{"formula": "4H-silicon carbide", "case": "Si-site Y (Y_Si), 4H, Si(k) site, q = 0, S = 1/2, approx. Cs symmetry", "xc": "PBEsol on HSE06 geometries", "sum of C atomic spin populations [electrons]": 0.85, "sum of Si atomic spin populations [electrons]": 0.07, "sum of Y atomic spin populations [electrons]": 0.09}